Relaxed structures from a DFT study of K on Ge's site in Ge4SeS3 (P-1)

They can include metastable forms and reference structures, such as a clean host or a free molecule. Learned potentials proposed many of the starting structures, and made any amorphous part.

A periodic cell (Ge31KS24Se8, charge -1), relaxed in r2SCAN+rVV10 with forces of up to 0.11 eV/Å left:
64
Lattice="2.3529 -11.3034 -0.0003 -11.5463 -0.0593 -0.0006 -3.515 2.8268 -10.6645" pbc="T T T"
Ge -6.883 -7.418 -9.481
Ge -1.108 -7.345 -9.527
Ge -10.367 -4.62 -9.504
Ge -8.045 -1.797 -9.399
Ge -11.472 1.035 -9.427
S -12.712 -5.031 -9.287
Ge -4.532 -4.639 -9.265
Ge -2.229 -1.756 -9.348
Ge -5.661 1.074 -9.335
S -9.25 -7.857 -9.164
S -3.484 -7.809 -9.105
S -6.975 -5.013 -9.141
S -10.433 -2.184 -9.109
S -4.633 -2.181 -9.109
S -13.85 0.642 -9.146
S -8.055 0.624 -9.08
S -9.816 -5.039 -7.134
S -10.934 0.67 -7.06
Se -6.404 -7.818 -6.982
Se -0.593 -7.759 -7.045
S -4.255 -4.969 -6.973
S -5.118 0.628 -7.004
Se -7.524 -2.173 -6.924
Se -1.838 -1.925 -6.898
Ge -9.664 -7.412 -6.797
Ge -7.4 -4.711 -6.772
Ge -4.984 -1.793 -6.754
Ge -2.719 0.973 -6.76
Ge -3.934 -7.296 -6.717
Ge -10.906 -1.718 -6.727
Ge -8.575 0.993 -6.736
K -1.305 -4.849 -6.247
Ge -9.939 -9.531 -3.999
Ge -4.138 -9.508 -3.982
Ge -7.709 -6.753 -3.983
Ge -5.283 -3.877 -4.003
Ge -8.872 -1.134 -3.965
Ge -3.072 -1.118 -3.989
Ge -1.902 -6.793 -3.832
Se -5.171 -6.394 -3.762
Ge -11.018 -3.897 -3.836
Se -12.128 -0.763 -3.752
S -7.562 -9.159 -3.695
Se -10.926 -6.43 -3.653
Se -6.37 -0.726 -3.734
S -1.763 -9.16 -3.626
S -8.681 -3.528 -3.602
S -2.912 -3.515 -3.65
S -4.651 -9.159 -1.619
S 1.17 -9.205 -1.616
S -8.005 -6.358 -1.588
S -5.756 -3.522 -1.607
S -9.274 -0.674 -1.598
S -3.473 -0.697 -1.605
S -2.302 -6.343 -1.519
S 0.001 -3.496 -1.534
Ge -7.04 -9.559 -1.327
Ge -1.207 -9.591 -1.256
Ge -2.398 -3.912 -1.268
Ge -4.711 -6.749 -1.237
Ge -8.121 -3.95 -1.236
Ge -11.642 -1.112 -1.225
Ge -5.838 -1.114 -1.245
Ge -10.331 -6.881 -1.026

A periodic cell (Ge31KS24Se8, charge +1), relaxed in r2SCAN+rVV10 with forces of up to 0.16 eV/Å left:
64
Lattice="2.3529 -11.3034 -0.0003 -11.5463 -0.0593 -0.0006 -3.515 2.8268 -10.6645" pbc="T T T"
Ge -4.761 -4.465 -9.882
Ge -1.065 -7.448 -9.454
Ge -6.787 -7.414 -9.435
Ge -8.057 -1.805 -9.372
Ge -2.26 -1.694 -9.387
Ge -11.444 1.072 -9.413
Ge -10.58 -4.502 -9.329
Ge -5.554 0.786 -9.319
S -3.337 -8.118 -9.19
S -9.157 -7.819 -9.135
S -6.976 -5.004 -9.092
S -10.473 -2.163 -9.057
S -4.683 -2.142 -9.14
S -7.99 0.596 -9.066
S -13.843 0.704 -9.119
S -1.749 -5.131 -8.993
S -3.51 -5.156 -7.749
S -9.767 -5.007 -7.104
Se -0.532 -7.763 -6.986
Se -6.19 -7.744 -6.966
S -10.894 0.732 -7.042
Ge -3.628 -7.504 -6.916
Se -7.569 -2.133 -6.894
Se -1.876 -1.896 -6.919
S -5.067 0.505 -6.945
Ge -9.58 -7.425 -6.794
Ge -7.405 -4.627 -6.723
Ge -4.983 -1.903 -6.733
Ge -2.651 0.906 -6.714
Ge -8.505 1.018 -6.716
Ge -10.936 -1.638 -6.639
K -1.156 -4.755 -6.04
Ge -9.923 -9.518 -3.997
Ge -4.135 -9.542 -3.995
Ge -3.079 -1.092 -3.983
Ge -7.768 -6.753 -3.923
Ge -5.374 -3.839 -3.875
Ge -8.836 -1.129 -3.927
Ge -2.014 -6.821 -3.85
S -7.554 -9.146 -3.684
Se -11.038 -6.388 -3.713
Se -5.263 -6.368 -3.69
Ge -11.013 -3.791 -3.736
Se -12.118 -0.741 -3.737
Se -6.337 -0.748 -3.7
S -1.757 -9.159 -3.636
S -2.965 -3.497 -3.641
S -8.673 -3.532 -3.535
S -4.624 -9.183 -1.635
S 1.141 -9.13 -1.624
S -9.253 -0.671 -1.568
S -3.439 -0.706 -1.604
S -8.145 -6.364 -1.526
S -2.462 -6.299 -1.519
S -5.768 -3.536 -1.511
S -0.039 -3.463 -1.464
Ge -7.019 -9.558 -1.326
Ge -1.209 -9.605 -1.301
Ge -2.482 -3.825 -1.277
Ge -4.836 -6.816 -1.215
Ge 1.025 -6.723 -1.24
Ge -8.165 -3.939 -1.163
Ge -11.621 -1.075 -1.226
Ge -5.811 -1.103 -1.191

A periodic cell (Ge31KS24Se8, charge -1), relaxed in r2SCAN+rVV10 with forces of up to 0.20 eV/Å left:
64
Lattice="2.3529 -11.3034 -0.0003 -11.5463 -0.0593 -0.0006 -3.515 2.8268 -10.6645" pbc="T T T"
K -12.299 -7.702 -9.77
Ge -10.392 -4.547 -9.373
Ge -8.052 -1.759 -9.412
Ge -2.208 -1.754 -9.362
Ge -5.811 1.136 -9.376
Ge -6.815 -7.491 -9.331
Ge -4.468 -4.636 -9.326
Ge -11.499 1.036 -9.283
S -3.707 -7.837 -9.135
S -6.874 -5.06 -9.072
S -12.72 -4.791 -9.11
S -4.59 -2.199 -9.082
S -10.404 -2.14 -9.069
S -9.256 -7.873 -8.983
S -13.865 0.648 -8.987
S -8.166 0.622 -9.043
S -9.771 -5.016 -6.997
S -3.964 -5.035 -6.992
S -5.213 0.659 -7.007
Se -7.513 -2.164 -6.94
Se -1.779 -2.059 -6.875
S -10.966 0.62 -6.937
Se -6.394 -7.796 -6.838
Ge -3.818 -7.469 -6.819
Ge -1.573 -4.622 -6.79
Se -0.636 -7.716 -6.715
Ge -7.395 -4.689 -6.727
Ge -10.811 -1.779 -6.683
Ge -5.007 -1.733 -6.736
Ge -8.596 0.986 -6.657
Ge -9.689 -7.414 -6.616
Ge -2.855 1.094 -6.605
Ge -1.826 -6.807 -4.079
Ge -9.933 -9.523 -3.979
Ge -4.096 -9.53 -4.032
Ge -7.669 -6.726 -3.973
Ge -11.042 -3.959 -4.042
Ge -5.311 -3.878 -3.987
Ge -8.837 -1.159 -4.015
Ge -3.132 -1.107 -3.987
Se -12.15 -0.775 -3.816
Se -6.344 -0.751 -3.758
S -7.53 -9.155 -3.731
Se -10.891 -6.448 -3.673
Se -5.159 -6.387 -3.723
S -8.684 -3.55 -3.674
S -2.951 -3.505 -3.677
S -1.74 -9.193 -3.64
S -4.613 -9.192 -1.66
S -0.018 -3.511 -1.671
S -9.269 -0.708 -1.665
S 1.167 -9.156 -1.592
S -8.045 -6.349 -1.567
S -2.291 -6.326 -1.613
S -5.786 -3.519 -1.605
S -3.483 -0.68 -1.593
Ge -6.962 -9.552 -1.444
Ge -11.682 -1.216 -1.396
Ge -1.216 -9.562 -1.264
Ge -8.172 -3.927 -1.292
Ge -2.415 -3.934 -1.317
Ge -10.415 -6.794 -1.164
Ge -4.636 -6.761 -1.231
Ge -5.863 -1.102 -1.247

A periodic cell (Ge31KS24Se8, charge +1), relaxed in r2SCAN+rVV10:
64
Lattice="2.3529 -11.3034 -0.0003 -11.5463 -0.0593 -0.0006 -3.515 2.8268 -10.6645" pbc="T T T"
K -12.359 -7.748 -9.984
Ge -6.695 -7.483 -9.389
Ge -8.06 -1.825 -9.395
Ge -2.322 -1.743 -9.45
Ge -11.445 0.999 -9.363
Ge -5.86 1.174 -9.427
Ge -4.403 -4.594 -9.306
S -9.189 -7.909 -9.064
S -3.721 -7.794 -9.103
S -6.767 -5.048 -9.07
Ge -10.197 -4.789 -9.125
S -4.667 -2.136 -9.112
S -8.189 0.59 -9.055
S -13.885 0.655 -9.128
S -10.424 -2.362 -9.037
S -12.456 -5.377 -8.276
S -5.172 0.722 -7.05
S -10.974 0.559 -7.018
Se -6.424 -7.823 -6.871
Se -0.526 -7.247 -6.942
S -9.455 -5.11 -6.868
S -4.063 -4.964 -6.916
Se -7.485 -2.182 -6.927
Se -1.831 -1.964 -6.939
Ge -2.903 1.305 -6.897
Ge -3.862 -7.421 -6.779
Ge -4.994 -1.696 -6.753
Ge -9.482 -7.49 -6.71
Ge -7.107 -4.695 -6.671
Ge -10.832 -1.836 -6.708
Ge -8.615 0.943 -6.673
Ge -1.871 -4.373 -6.111
Ge -4.134 -9.504 -4.071
Ge -9.899 -9.56 -4.047
Ge -11.034 -3.957 -4.037
Ge -8.849 -1.194 -4.029
Ge -3.162 -1.016 -4.005
Ge -7.681 -6.775 -3.94
Ge -1.967 -6.676 -3.912
Ge -5.435 -3.839 -3.943
Se -12.151 -0.808 -3.888
S -7.504 -9.213 -3.774
Se -6.353 -0.736 -3.787
S -1.776 -9.079 -3.74
Se -10.975 -6.454 -3.725
Se -5.191 -6.362 -3.697
S -8.679 -3.594 -3.658
S -3.057 -3.408 -3.667
S -4.574 -9.196 -1.684
S 1.156 -9.17 -1.664
S -0.049 -3.583 -1.671
S -9.268 -0.748 -1.678
S -8.067 -6.408 -1.558
S -5.826 -3.508 -1.571
S -3.521 -0.603 -1.644
Ge -6.92 -9.581 -1.499
S -2.329 -6.288 -1.54
Ge -11.693 -1.284 -1.5
Ge -1.239 -9.495 -1.371
Ge -10.435 -6.821 -1.274
Ge -8.202 -3.964 -1.286
Ge -2.439 -3.887 -1.283
Ge -5.913 -1.067 -1.281
Ge -4.699 -6.78 -1.218

A periodic cell (Ge31KS24Se8, charge -1), relaxed in r2SCAN+rVV10 with forces of up to 0.14 eV/Å left:
64
Lattice="2.3529 -11.3034 -0.0003 -11.5463 -0.0593 -0.0006 -3.515 2.8268 -10.6645" pbc="T T T"
Ge -1.108 -7.371 -9.523
Ge -10.29 -4.64 -9.361
Ge -8.027 -1.8 -9.436
Ge -2.249 -1.714 -9.416
Ge -11.514 1.02 -9.364
Ge -5.727 1.041 -9.423
Ge -6.897 -7.47 -9.306
Ge -4.473 -4.553 -9.233
S -3.468 -7.834 -9.109
S -12.688 -5.015 -9.075
S -10.4 -2.221 -9.079
S -8.11 0.621 -9.082
S -9.229 -7.853 -9.026
S -6.899 -5.017 -9.006
S -4.624 -2.183 -9.027
S -13.88 0.621 -9.027
Se -0.607 -7.727 -6.999
S -9.783 -5.021 -6.982
S -10.95 0.609 -7.013
S -5.231 0.677 -7.041
Se -6.354 -7.819 -6.883
S -3.964 -5.005 -6.94
Se -7.542 -2.139 -6.927
Se -1.75 -2.102 -6.924
Ge -3.817 -7.439 -6.717
Ge -7.419 -4.651 -6.655
Ge -1.57 -4.621 -6.67
Ge -10.797 -1.781 -6.697
Ge -8.576 0.946 -6.685
Ge -9.673 -7.422 -6.645
Ge -5.049 -1.7 -6.646
Ge -2.882 1.079 -6.592
Ge -4.113 -9.537 -4.114
Ge -1.906 -6.783 -4.083
Ge -7.674 -6.777 -4.012
Ge -5.286 -3.886 -4.028
Ge -9.908 -9.507 -3.866
S -1.797 -9.137 -3.948
Ge -11.116 -3.913 -3.939
Ge -8.858 -1.097 -3.925
Ge -3.113 -1.113 -3.856
Se -5.163 -6.404 -3.813
Se -12.124 -0.754 -3.767
S -7.493 -9.177 -3.746
Se -10.936 -6.432 -3.74
S -2.915 -3.551 -3.728
S -8.742 -3.505 -3.663
Se -6.336 -0.758 -3.749
S -4.593 -9.168 -1.723
S -2.313 -6.361 -1.678
S -8.018 -6.326 -1.631
S -5.791 -3.592 -1.645
S -0.064 -3.477 -1.587
S -9.274 -0.656 -1.577
S 1.414 -9.141 -1.538
S -3.413 -0.946 -1.529
Ge -7.017 -9.519 -1.386
Ge -2.471 -3.893 -1.36
Ge -4.662 -6.776 -1.332
Ge -8.163 -3.937 -1.331
Ge -11.668 -1.104 -1.294
Ge -10.353 -6.87 -1.241
Ge -5.741 -1.194 -1.243
K -1.547 -9.313 -0.989

A periodic cell (Ge31KS24Se8, charge +1), relaxed in r2SCAN+rVV10:
64
Lattice="2.3529 -11.3034 -0.0003 -11.5463 -0.0593 -0.0006 -3.515 2.8268 -10.6645" pbc="T T T"
Ge -8.025 -1.734 -9.468
Ge -1.156 -7.409 -9.392
Ge -10.319 -4.677 -9.368
Ge -2.273 -1.702 -9.38
Ge -11.499 0.994 -9.323
Ge -5.707 1.108 -9.331
Ge -6.915 -7.467 -9.201
S -10.394 -2.239 -9.16
S -12.727 -5.058 -9.099
Ge -4.505 -4.524 -9.145
S -4.64 -2.122 -9.051
S -8.091 0.687 -9.11
S -9.267 -7.889 -9.023
S -3.533 -7.769 -8.998
S -6.937 -5 -8.988
S -13.862 0.612 -9.021
S -9.787 -5.054 -6.979
Se -7.535 -2.136 -6.952
Se -1.713 -2.149 -6.956
S -10.913 0.563 -7.025
S -5.256 0.705 -6.997
Se -0.609 -7.749 -6.922
S -4.006 -4.945 -6.865
Se -6.407 -7.813 -6.781
Ge -10.736 -1.857 -6.803
Ge -9.653 -7.453 -6.661
Ge -1.59 -4.663 -6.703
Ge -5.048 -1.699 -6.681
Ge -8.536 0.946 -6.714
Ge -3.899 -7.368 -6.624
Ge -7.412 -4.663 -6.641
Ge -2.891 1.057 -6.579
Ge -4.144 -9.476 -4.155
Ge -9.819 -9.869 -4.109
Ge -1.966 -6.754 -4.109
Ge -11.019 -4.094 -4.109
Ge -8.642 -1.143 -4.097
Ge -2.751 -1.103 -4.024
S -1.875 -9.069 -3.905
Ge -7.873 -6.729 -3.897
Ge -5.395 -3.718 -3.925
Se -11.681 -1.097 -3.933
Se -6.077 -0.681 -3.799
Se -10.973 -6.675 -3.711
Se -5.347 -6.256 -3.705
S -8.665 -3.565 -3.742
S -7.618 -9.147 -3.579
S -2.973 -3.429 -3.588
S 1.057 -10.029 -1.729
S -4.666 -9.049 -1.711
S -2.444 -6.287 -1.661
S 0.068 -3.787 -1.671
S -8.866 -0.731 -1.655
S -5.928 -3.359 -1.559
S -2.555 -0.385 -1.63
S -8.283 -6.236 -1.534
Ge -11.538 -1.172 -1.361
Ge -6.93 -9.634 -1.272
Ge -4.795 -6.674 -1.276
Ge -2.363 -3.933 -1.279
Ge -8.286 -3.832 -1.33
Ge -6.324 -0.987 -1.291
Ge 0.876 -6.215 -1.198
K -1.712 -9.182 -0.921

A periodic cell (Ge71KS54Se18, charge -1), relaxed in r2SCAN+rVV10:
144
Lattice="6.8548 8.5378 -10.6638 6.9353 8.5062 10.6651 10.3842 -8.4173 -10.6642" pbc="T T T"
Se 17.808 0.841 -17.655
Ge 14.555 1.172 -17.406
Ge 14.276 -0.923 -14.768
Ge 16.495 1.826 -14.763
Ge 13.09 4.728 -14.663
S 16.576 -0.517 -14.6
Ge 18.852 4.729 -14.622
Se 13.233 2.2 -14.461
S 15.456 5.089 -14.359
S 21.22 5.139 -14.33
S 11.497 -3.413 -12.259
S 13.772 -0.585 -12.343
S 10.34 2.224 -12.279
S 16.071 2.246 -12.343
S 12.599 5.024 -12.285
S 18.35 5.072 -12.261
Ge 11.401 -0.987 -12.005
Ge 13.708 1.816 -11.983
Ge 10.219 4.635 -11.986
Ge 15.961 4.653 -12.005
Ge 12.541 7.442 -11.936
Ge 18.282 7.488 -11.92
Ge 10.485 -7.326 -9.476
Ge 12.82 -4.528 -9.381
Ge 9.307 -1.67 -9.441
Ge 11.652 1.136 -9.368
Ge 8.133 3.994 -9.423
Ge 13.908 3.989 -9.428
Ge 19.687 4.026 -9.441
Ge 10.439 6.783 -9.369
Ge 16.221 6.822 -9.38
Ge 22.003 6.85 -9.4
Ge 15.032 -1.708 -9.272
Ge 17.455 1.22 -9.22
S 10.432 -4.908 -9.107
S 9.261 0.744 -9.09
S 11.534 3.554 -9.085
S 8.064 6.393 -9.056
S 13.838 6.407 -9.09
S 19.614 6.439 -9.101
S 10.346 9.207 -9.085
S 16.118 9.241 -9.096
S 21.901 9.274 -9.11
S 12.691 -2.098 -9.044
S 15.041 0.751 -9.018
S 17.301 3.597 -9.045
S 7.567 -4.965 -7.035
S 6.395 0.686 -7.019
S 12.145 0.724 -6.995
S 5.172 6.354 -7.04
S 10.982 6.37 -7.013
S 16.743 6.419 -7.016
Se 13.208 9.253 -6.952
Se 18.982 9.287 -6.968
Se 9.775 -2.071 -6.948
Se 8.616 3.58 -6.943
Se 14.379 3.616 -6.926
Ge 9.937 -4.607 -6.724
Ge 6.521 -1.716 -6.727
Ge 12.265 -1.677 -6.671
Ge 8.769 1.056 -6.713
Ge 14.51 1.094 -6.668
Ge 5.347 3.961 -6.704
Ge 11.116 3.974 -6.712
Ge 16.879 4.034 -6.673
Ge 13.351 6.724 -6.714
Ge 19.127 6.763 -6.722
Ge 9.926 9.611 -6.706
Ge 15.713 9.658 -6.726
Ge 7.527 6.745 -6.641
Ge 8.445 -1.042 -3.96
Ge 14.214 -0.995 -3.951
Ge 5.07 1.804 -4.008
Ge 10.791 1.901 -3.953
Ge 16.585 1.932 -3.963
Ge 18.873 4.686 -3.952
Ge 15.423 7.583 -3.964
Ge 11.929 10.288 -3.991
Ge 17.662 10.318 -3.992
Ge 14.247 13.222 -3.97
Ge 7.256 4.58 -3.86
Ge 13.033 4.672 -3.945
Ge 9.687 7.57 -3.869
Se 5.191 -0.722 -3.768
Se 4.054 4.955 -3.751
Se 8.634 10.631 -3.754
Se 14.428 10.705 -3.762
Se 10.954 -0.634 -3.741
Se 16.722 -0.597 -3.733
S 7.443 2.124 -3.734
S 13.171 2.262 -3.662
S 18.959 2.275 -3.673
Se 9.784 5.015 -3.744
Se 15.552 5.052 -3.741
S 12.116 7.892 -3.726
S 17.802 7.924 -3.694
S 16.616 13.573 -3.681
S 2.27 -0.672 -1.606
S 8.045 -0.662 -1.607
S 13.807 -0.589 -1.589
S 4.548 2.078 -1.636
S 10.292 2.217 -1.594
S 16.092 2.246 -1.599
S 12.629 5.083 -1.59
S 14.96 7.893 -1.605
S 11.553 10.736 -1.623
S 13.756 13.543 -1.602
S 6.933 4.746 -1.542
S 9.434 7.858 -1.548
Ge 7.887 1.812 -1.355
Ge 2.178 1.745 -1.329
Ge 13.7 1.838 -1.312
Ge 4.611 4.489 -1.261
Ge 10.237 4.646 -1.277
Ge 16.053 4.668 -1.259
Ge 12.52 7.521 -1.348
Ge 9.204 10.18 -1.264
Ge 14.899 10.294 -1.267
Ge 11.373 13.126 -1.321
Ge 13.69 15.951 -1.252
K 6.497 7.672 -0.996
Ge 5.861 1.108 1.224
Ge 11.636 1.145 1.208
Ge 10.45 6.82 1.187
Ge 8.18 3.948 1.255
Ge 13.978 3.97 1.272
Ge 12.809 9.631 1.287
S 5.798 3.527 1.595
S 11.594 3.557 1.574
S 8.071 6.374 1.579
S 13.871 6.389 1.569
S 10.419 9.232 1.597
S 12.694 12.048 1.585
S 8.718 3.522 3.631
S 2.949 3.475 3.657
Se 10.947 6.408 3.698
S 7.569 9.172 3.741
Se 9.781 12.058 3.724
Se 5.177 6.354 3.817
Ge 11.086 3.884 3.939
Ge 5.317 3.807 3.972
Ge 7.71 6.743 3.956
Ge 9.962 9.54 3.975
Ge 9.623 7.429 6.691

A periodic cell (Ge31KS24Se8, charge -1), relaxed in HSE06:
64
Lattice="2.3529 -11.3034 -0.0003 -11.5463 -0.0593 -0.0006 -3.515 2.8268 -10.6645" pbc="T T T"
Ge -1.12 -7.361 -9.51
Ge -10.3 -4.63 -9.358
Ge -8.046 -1.788 -9.427
Ge -2.262 -1.707 -9.41
Ge -11.521 1.018 -9.364
Ge -5.741 1.046 -9.418
Ge -6.927 -7.468 -9.288
Ge -4.487 -4.532 -9.21
S -3.473 -7.833 -9.083
S -12.694 -5.009 -9.069
S -10.41 -2.217 -9.066
S -8.118 0.628 -9.076
S -9.25 -7.858 -9.017
S -6.906 -5.015 -9.001
S -4.634 -2.169 -9.019
S -13.885 0.625 -9.024
Se -0.615 -7.722 -6.991
S -9.786 -5.022 -6.994
S -10.954 0.611 -7.022
S -5.232 0.679 -7.046
Se -6.363 -7.816 -6.873
S -3.964 -5.005 -6.934
Se -7.549 -2.137 -6.93
Se -1.762 -2.099 -6.926
Ge -3.828 -7.429 -6.71
Ge -7.427 -4.653 -6.661
Ge -1.577 -4.618 -6.681
Ge -10.811 -1.774 -6.695
Ge -8.587 0.947 -6.694
Ge -9.678 -7.416 -6.647
Ge -5.057 -1.695 -6.648
Ge -2.885 1.078 -6.609
Ge -4.11 -9.533 -4.116
Ge -1.899 -6.785 -4.092
S -1.802 -9.133 -3.965
Ge -7.66 -6.79 -4
Ge -5.276 -3.888 -4.009
Ge -9.894 -9.504 -3.852
Ge -11.106 -3.913 -3.938
Ge -8.846 -1.108 -3.932
Se -5.153 -6.407 -3.814
Ge -3.11 -1.124 -3.847
Se -12.125 -0.752 -3.754
Se -6.328 -0.759 -3.753
S -7.482 -9.181 -3.733
Se -10.926 -6.435 -3.749
S -2.91 -3.557 -3.723
S -8.738 -3.511 -3.657
S -4.595 -9.167 -1.734
S -2.309 -6.351 -1.699
S -7.999 -6.325 -1.637
S -5.789 -3.608 -1.646
S -0.052 -3.474 -1.597
S -9.269 -0.665 -1.591
S 1.439 -9.129 -1.536
S -3.416 -0.965 -1.53
Ge -7.002 -9.534 -1.383
Ge -2.451 -3.9 -1.368
Ge -10.328 -6.866 -1.26
Ge -4.649 -6.781 -1.343
Ge -8.156 -3.944 -1.338
Ge -5.733 -1.215 -1.262
Ge -11.653 -1.109 -1.293
K -1.522 -9.336 -1.013

A periodic cell (Ge31KS24Se8, net moment 1 μB), relaxed in HSE06:
64
Lattice="2.3529 -11.3034 -0.0003 -11.5463 -0.0593 -0.0006 -3.515 2.8268 -10.6645" pbc="T T T"
Ge -1.102 -7.374 -9.502
Ge -10.277 -4.633 -9.365
Ge -8.037 -1.789 -9.438
Ge -2.255 -1.707 -9.416
Ge -11.52 1.003 -9.361
Ge -5.737 1.038 -9.413
Ge -6.905 -7.484 -9.277
Ge -4.461 -4.534 -9.208
S -3.464 -7.834 -9.093
S -8.117 0.615 -9.077
S -9.238 -7.871 -9.025
S -12.651 -5.024 -9.032
S -6.864 -5.027 -8.979
S -10.381 -2.233 -9.044
S -4.602 -2.177 -8.995
S -13.882 0.609 -9.014
Se -0.594 -7.735 -6.992
S -9.754 -5.04 -7.021
Se -7.527 -2.153 -6.952
S -10.951 0.591 -7.013
S -5.237 0.67 -7.037
Se -6.342 -7.827 -6.868
S -3.936 -5.031 -6.945
Se -1.732 -2.132 -6.939
Ge -3.803 -7.458 -6.723
Ge -9.651 -7.439 -6.664
Ge -7.405 -4.66 -6.654
Ge -1.563 -4.64 -6.657
Ge -10.797 -1.785 -6.67
Ge -8.586 0.931 -6.685
Ge -5.048 -1.697 -6.62
Ge -2.893 1.068 -6.583
Ge -4.124 -9.511 -4.114
Ge -1.908 -6.782 -4.11
S -1.814 -9.116 -3.966
Ge -7.673 -6.782 -4.033
Ge -5.306 -3.87 -4.034
Ge -9.9 -9.483 -3.855
Ge -11.137 -3.894 -3.946
Ge -8.878 -1.081 -3.919
Se -5.179 -6.379 -3.783
Ge -3.132 -1.099 -3.844
S -7.49 -9.163 -3.727
Se -10.964 -6.407 -3.723
S -2.948 -3.533 -3.71
Se -12.146 -0.733 -3.749
Se -6.356 -0.738 -3.741
S -8.781 -3.485 -3.632
S -4.611 -9.138 -1.723
S -8.034 -6.306 -1.662
S -2.346 -6.315 -1.725
S -5.83 -3.587 -1.677
S -0.108 -3.456 -1.616
S -9.296 -0.651 -1.584
S 1.426 -9.108 -1.527
S -3.439 -0.964 -1.525
Ge -7.024 -9.515 -1.373
Ge -2.489 -3.868 -1.366
Ge -4.66 -6.767 -1.332
Ge -8.178 -3.94 -1.329
Ge -5.759 -1.2 -1.254
Ge -11.685 -1.086 -1.293
Ge -10.341 -6.857 -1.24
K -1.539 -9.317 -1.002

A periodic cell (Ge31KS24Se8, charge +1), relaxed in HSE06:
64
Lattice="2.3529 -11.3034 -0.0003 -11.5463 -0.0593 -0.0006 -3.515 2.8268 -10.6645" pbc="T T T"
Ge -8.033 -1.729 -9.452
Ge -1.173 -7.406 -9.377
Ge -10.329 -4.67 -9.359
Ge -2.278 -1.697 -9.37
Ge -11.501 1.004 -9.32
Ge -5.718 1.112 -9.321
Ge -6.922 -7.46 -9.189
S -10.398 -2.235 -9.155
S -12.735 -5.059 -9.092
Ge -4.515 -4.521 -9.138
S -8.095 0.688 -9.097
S -9.27 -7.882 -9.005
S -3.54 -7.775 -8.976
S -6.942 -4.997 -8.964
S -4.644 -2.123 -9.038
S -13.861 0.614 -9.019
S -9.8 -5.049 -6.981
Se -1.717 -2.144 -6.951
S -10.91 0.562 -7.033
S -5.254 0.708 -6.997
Se -0.623 -7.745 -6.916
S -4.014 -4.94 -6.865
Se -7.541 -2.128 -6.945
Se -6.421 -7.801 -6.772
Ge -10.737 -1.853 -6.805
Ge -9.67 -7.441 -6.654
Ge -1.598 -4.663 -6.712
Ge -5.056 -1.688 -6.678
Ge -8.541 0.951 -6.722
Ge -3.909 -7.361 -6.622
Ge -7.431 -4.658 -6.637
Ge -2.893 1.056 -6.609
Ge -4.159 -9.473 -4.158
Ge -9.813 -9.875 -4.102
Ge -1.96 -6.746 -4.116
Ge -11.008 -4.085 -4.1
Ge -8.643 -1.151 -4.093
Ge -2.736 -1.105 -4.026
S -1.896 -9.06 -3.916
Ge -7.86 -6.731 -3.904
Ge -5.385 -3.723 -3.922
Se -11.676 -1.096 -3.936
Se -6.081 -0.684 -3.8
Se -10.964 -6.662 -3.721
Se -5.336 -6.264 -3.711
S -8.661 -3.565 -3.733
S -7.622 -9.145 -3.566
S -2.972 -3.423 -3.572
S 1.091 -10.059 -1.736
S -4.668 -9.059 -1.729
S -2.43 -6.288 -1.682
S 0.087 -3.783 -1.677
S -8.87 -0.749 -1.665
S -5.938 -3.365 -1.569
S -2.522 -0.408 -1.644
S -8.275 -6.223 -1.548
Ge -11.52 -1.19 -1.368
Ge -6.921 -9.656 -1.275
Ge -4.778 -6.683 -1.289
Ge -2.337 -3.944 -1.277
Ge -8.287 -3.83 -1.333
Ge -6.34 -1.004 -1.303
Ge 0.892 -6.207 -1.22
K -1.692 -9.2 -0.942

A periodic cell (Ge31KS24Se8, charge -1), relaxed in DD-RSH-CAM:
64
Lattice="2.3529 -11.3034 -0.0003 -11.5463 -0.0593 -0.0006 -3.515 2.8268 -10.6645" pbc="T T T"
Ge -1.124 -7.361 -9.522
Ge -10.299 -4.633 -9.363
Ge -8.048 -1.789 -9.438
Ge -2.263 -1.708 -9.419
Ge -11.52 1.017 -9.37
Ge -5.741 1.044 -9.425
Ge -6.928 -7.47 -9.294
Ge -4.484 -4.534 -9.212
S -3.478 -7.834 -9.086
S -12.695 -5.008 -9.074
S -10.413 -2.217 -9.069
S -8.12 0.628 -9.081
S -9.253 -7.858 -9.018
S -6.907 -5.013 -9.005
S -4.637 -2.17 -9.021
S -13.886 0.627 -9.029
Se -0.617 -7.72 -6.994
S -9.785 -5.021 -6.99
S -10.953 0.611 -7.022
S -5.232 0.68 -7.046
Se -6.366 -7.814 -6.871
S -3.963 -5.004 -6.93
Se -7.551 -2.135 -6.931
Se -1.764 -2.097 -6.926
Ge -3.826 -7.431 -6.705
Ge -7.425 -4.654 -6.658
Ge -1.574 -4.62 -6.677
Ge -10.81 -1.776 -6.691
Ge -8.585 0.945 -6.69
Ge -9.677 -7.416 -6.641
Ge -5.055 -1.695 -6.642
Ge -2.884 1.077 -6.606
Ge -4.11 -9.532 -4.12
Ge -1.9 -6.785 -4.097
S -1.8 -9.135 -3.968
Ge -7.664 -6.788 -4.006
Ge -5.278 -3.885 -4.014
Ge -9.896 -9.505 -3.855
Ge -11.108 -3.912 -3.94
Ge -8.849 -1.106 -3.936
Ge -3.109 -1.123 -3.85
Se -5.152 -6.408 -3.814
Se -12.12 -0.755 -3.756
Se -6.325 -0.761 -3.752
S -7.485 -9.181 -3.734
Se -10.923 -6.438 -3.747
S -2.91 -3.555 -3.723
S -8.739 -3.51 -3.657
S -4.594 -9.169 -1.733
S -2.306 -6.351 -1.698
S -7.998 -6.325 -1.635
S -5.788 -3.608 -1.641
S -0.05 -3.475 -1.592
S -9.267 -0.664 -1.588
S 1.437 -9.134 -1.532
S -3.41 -0.961 -1.527
Ge -7.004 -9.532 -1.377
Ge -2.453 -3.896 -1.361
Ge -4.647 -6.781 -1.334
Ge -8.158 -3.942 -1.33
Ge -5.73 -1.213 -1.25
Ge -11.651 -1.108 -1.285
Ge -10.327 -6.868 -1.248
K -1.52 -9.336 -1.022
